Computed values

With B2GP-PLYP-D3(BJ)//ωB97X-D3(BJ), we obtain for the gas-phase dissociative ionization e⁻ + Ti(NMe2)(OH) → Ti(OH) + NMe2⁺ + 2 e⁻ (remark: not checked against measurements; a ground state's spin is unsure; the ion is taken intact, though it has a lower isomer) a reaction threshold energy from thermochemistry at 0 K of 12.51 eV.
Calculations on the electron-induced ion-pair dissociation of gaseous Mo(CO)4(OH2) into CO⁺ and Mo(CO)3(OH2)⁻ with PBE0-D3(BJ)//ωB97X-D3(BJ) (remark: not checked against measurements) yield a reaction threshold energy from thermochemistry at 0 K of 14.65 eV.
Calculations on the gas-phase ion-pair formation e⁻ + GePhCl3 → GeCl3⁻ + Ph⁺ + e⁻ with B2GP-PLYP-D3(BJ)//ωB97X-D3(BJ) (remark: not checked against measurements) yield a reaction threshold energy from thermochemistry at 0 K of 8.21 eV.
With PBE0-D3(BJ)//ωB97X-D3(BJ), we obtain for the gas-phase dissociative electron attachment e⁻ + MoCl3(NMe2) → MoCl2(NMe2)⁻ + Cl (remark: not checked against measurements) a reaction threshold energy from thermochemistry at 0 K of 2.16 eV.
With PBE0-D3(BJ)//ωB97X-D3(BJ), we obtain for the gas-phase dissociative ionization e⁻ + HfI(NMe2) → Hf(NMe2)⁺ + I + 2 e⁻ (remark: not checked against measurements) a reaction threshold energy from thermochemistry at 0 K of 9.62 eV.
With PBE0-D3(BJ)//ωB97X-D3(BJ), we obtain for the gas-phase dissociative ionization e⁻ + AlCl2(NHtBu) → AlCl2 + NHtBu⁺ (rearranged) + 2 e⁻ (remark: not checked against measurements) a reaction threshold energy from thermochemistry at 0 K of 9.03 eV.
With B2GP-PLYP-D3(BJ)//ωB97X-D3(BJ), we obtain for the gas-phase dissociative electron attachment e⁻ + ZnEt(NMe2) → ZnEt⁻ + NMe2 (remark: not checked against measurements) a reaction threshold energy from thermochemistry at 0 K of 2.20 eV.
With r2SCAN-D4//ωB97X-D3(BJ), we obtain for the RhBr2⁻ + O dissociation channel of electron attachment to an isolated RhOBr2 molecule (remark: not checked against measurements) a reaction threshold energy from thermochemistry at 0 K of 0.86 eV.
Calculations on the gas-phase ion-pair formation e⁻ + EtPO3H2 → CH3CH2P(O)OH⁺ + OH⁻ + e⁻ (parent molecule: ethylphosphonic acid) with r2SCAN-D4//ωB97X-D3(BJ) (remark: not checked against measurements) yield a reaction threshold energy from thermochemistry at 0 K of 10.67 eV.
Calculations on the gas-phase dissociative ionization e⁻ + YCl3(NCMe) → YCl2(NCMe)⁺ + Cl + 2 e⁻ (NCMe: acetonitrile) with r2SCAN-D4//ωB97X-D3(BJ) (remark: not checked against measurements) yield a reaction threshold energy from thermochemistry at 0 K of 10.82 eV.
Calculations on electron attachment to an isolated GaF2(OH) molecule with dissociation into neutral GaF2 and the OH⁻ anion with ωB97M-V//ωB97X-D3(BJ) (remark: not checked against measurements) yield a reaction threshold energy from thermochemistry at 0 K of 2.47 eV.
With PBE0-D3(BJ)//ωB97X-D3(BJ), we obtain for the gas-phase dissociative electron attachment e⁻ + CoCl2(OMe2) → CoCl(OMe2)⁻ (as loosely held pieces) + Cl (remark: not checked against measurements) a reaction threshold energy from thermochemistry at 0 K of 3.40 eV.
With PBE0-D3(BJ)//ωB97X-D3(BJ), we obtain for the gas-phase dissociative electron attachment e⁻ + ZnCl(OEt) → Zn(OEt) + Cl⁻ (remark: not checked against measurements) a reaction threshold energy from thermochemistry at 0 K of 0.90 eV.
With CCSD(T)//ωB97X-D3(BJ), we obtain for the gas-phase reaction e + NbCl5 → NbCl4 + Cl⁺ + 2e (remark: not checked against measurements) a reaction threshold energy from thermochemistry at 0 K of 15.78 eV.
With ωB97M-V//ωB97X-D3(BJ), we obtain for the gas-phase dissociative ionization e⁻ + Ti(NH2)2(NMe2) → Ti(NH2)(NMe2) + NH2⁺ + 2 e⁻ (remark: not checked against measurements; a structure keeps a stray imaginary mode) a reaction threshold energy from thermochemistry at 0 K of 15.21 eV.
Calculations on the gas-phase dissociative ionization e⁻ + MoH2Cl3 → MoHCl3⁺ + H + 2 e⁻ with PBE0-D3(BJ)//ωB97X-D3(BJ) (remark: not checked against measurements) yield a reaction threshold energy from thermochemistry at 0 K of 10.73 eV.